[PBE0-D3(BJ)//ωB97X-D3(BJ)] gas-phase dissociative electron attachment e⁻ + In(C5Me5)Me2 → InMe2 + C5Me5⁻ (remark: not checked against measurements): thermodynamic threshold (T = 0 K) = 0.98 eV